{"formula": "hexagonal Y4C2SbP", "sg": "#187", "case": "keeping the Sc4C2SbP lattice", "xc": "HISS", "calculated VBM–CBM gap [eV]": 0.00}